Ba3Al3Si2 (space group P63/mmc), (0001) surface; r²SCAN; work function: 2.04 eV